First-principles data

PtNi2 (C2/m), Cu substituting for Ni (next to 8 Ni and 4 Pt), 1 in 24 by PBEsol => density of states within about 0.4 eV of the Fermi level 1.486 states/eV per atom, spin polarisation near the Fermi level -44.62 %, net spin moment of the cell 19.1 μB, largest spin moment on one atom 0.705 μB
Mg$_{4}$Ag$_{3}$Sn (#166), (11-20) facet, 4.7 Å thin film by HSEsol => work function 4.00 eV
TaWC$_{2}$ (#187), (11-20) facet, 7.4 Å thin film by SOGGA => work function 4.36 eV
ordered WReS$_{0.5}$Se$_{3.5}$ (#1), neutral W-on-Se antisite (site 3 of 7), 24-atom supercell, referenced to the pure elements by rVV10 => formation energy 4.43 eV
Sr2AgSn5 (I4mm), Ge substituting for Sn (8-fold site), 1 in 20 by rev-vdW-DF2 => density of states within about 0.4 eV of the Fermi level 0.405 states/eV per atom
1:2 ordered perovskite Ba$_{3}$CoTa$_{2}$O$_{9}$, neutral Co-on-Ta antisite, 30-atom supercell, referenced to the pure elements by r2SCAN (remark: doubtful: the cell isn't fully relaxed) => formation energy 8.99 eV
CaRuCuSi$_{2}$ (#119), (100) facet, 6.0 Å thin film by LDA => density of states within about 0.2 eV of the Fermi level 0.508 states/eV per atom
TiAg$_{2}$Al$_{9}$ (#123), neutral Al-site vacancy (site 2 of 4), 48-atom simulation cell by PBEsol => density of states within about 0.4 eV of the Fermi level 0.425 states/eV per atom
Hf$_{4}$NbMoN$_{6}$ (#38) by mBEEF => density of states within about 0.4 eV of the Fermi level 0.299 states/eV per atom
Mg$_{2}$C (#164) by HSE06 => density of states within about 0.4 eV of the Fermi level 0.258 states/eV per atom
ordered Mg$_{0.5}$Cd$_{0.5}$S (#26), (110) facet, 14.1 Å thin film by TASK => electron affinity 2.63 eV
La5Pb3Sb (P63/mcm), neutral La vacancy (7-fold site), 36-atom cell by HSE03 => density of states within about 0.4 eV of the Fermi level 0.608 states/eV per atom